Computed values

Calculations on the orthorhombic chromium monoboride(131) surface with r2SCAN meta-GGA yield a work function of 4.20 eV. Experiment gives CrB (Cmcm) a work function of 3.03 eV (298 K).
Calculations on the AlAu3Sc4(01-12) surface [R-3m] with r2SCAN+rVV10 yield a work function of 3.38 eV.
Calculations on the B4Nb2Ta(114) surface [Immm] with DFT (PBEsol) yield a work function of 3.94 eV.
Calculations on the (010) surface of Hf3Zr6N [Cmc21] with r2SCAN meta-GGA yield a work function of 3.47 eV.
Calculations on the IrSnZr(30-32) surface [P-62m] with DFT (PBEsol) yield a work function of 4.21 eV.
With r2SCAN meta-GGA, we obtain for the CsCl-type InNi(221) surface (spin-restricted) a work function of 4.45 eV.
With r2SCAN meta-GGA, we obtain for the GaNi2Y2(013) surface [Immm] (spin-restricted) a work function of 3.41 eV.
Calculations on the (10-14) surface of LaHfN2 [R-3m] with r2SCAN meta-GGA yield a work function of 1.71 eV.
With r2SCAN meta-GGA, we obtain for the (221) surface of V2TcOs [Fm-3m] a work function of 4.18 eV.
With r2SCAN meta-GGA, we obtain for the LuPt2Si(100) surface [Pnma] a work function of 3.06 eV.
Calculations on the (100) surface of Ir4Si5 [P21/m] with r2SCAN+rVV10 yield a work function of 4.71 eV.
With r2SCAN meta-GGA, we obtain for the BCoMo(210) surface [Pnma] (spin-restricted) a work function of 4.92 eV.
With r2SCAN meta-GGA, we obtain for the (111) surface of BaIn [Pm-3m] a work function of 2.93 eV.
With RPBE, we obtain for the AuCoSn2(01-11) surface [P-3m1] (spin-restricted) a work function of 4.30 eV.
Calculations on the N3Sc2Ti2(001) surface [C2/m] with r2SCAN meta-GGA yield a work function of 3.78 eV.
Calculations on the AgTe4Y5(001) surface [I4/m] with r2SCAN+rVV10 yield a work function of 3.20 eV.
Calculations on the AuNb(110) surface [P4/nmm] with r2SCAN meta-GGA yield a work function of 4.68 eV.
Calculations on the β-Mn-type CMo3Re2(210) surface with r2SCAN meta-GGA yield a work function of 4.20 eV.
With r2SCAN meta-GGA, we obtain for the Ni3S3Tl(13-40) surface [P6_3/m] (spin-restricted) a work function of 4.28 eV.
Calculations on the L12 Ir3Nb(111) surface with r2SCAN meta-GGA yield a work function of 5.26 eV.
Calculations on the HfN4Tm3(201) surface [Cmmm] with r2SCAN meta-GGA yield a work function of 1.82 eV.
With r2SCAN meta-GGA, we obtain for the (331) surface of NbRu2Be [Fm-3m] a work function of 4.37 eV.
Calculations on the (10-12) surface of V2InN [P63/mmc] with DFT (PBEsol) yield a work function of 3.87 eV.
Calculations on the AlScY(031) surface [Cmcm] with r2SCAN meta-GGA yield a work function of 3.14 eV.
Calculations on the (10-12) surface of Ti4SiN3 [P63/mmc] with r2SCAN+rVV10 yield a work function of 3.44 eV.
Calculations on the (20-21) surface of CaPt5 [P6/mmm] with r2SCAN meta-GGA yield a work function of 4.55 eV.
With r2SCAN meta-GGA, we obtain for the IrNbSi(012) surface [Pnma] a work function of 4.45 eV.
Calculations on the (110) surface of TaMo2 [I4/mmm] with r2SCAN meta-GGA yield a work function of 4.57 eV.
With r2SCAN meta-GGA, we obtain for the CdGd2Pd2(201) surface [P4/mbm] a work function of 3.34 eV.
With r2SCAN meta-GGA, we obtain for the Co5Fe3(112) surface [Cmmm] a work function of 4.36 eV.
With r2SCAN meta-GGA, we obtain for the C3Sc2Ta2(20-1) surface [C2/m] a work function of 3.22 eV.
Calculations on the (101) surface of L10 PdZn [P4/mmm] with r2SCAN meta-GGA yield a work function of 4.73 eV.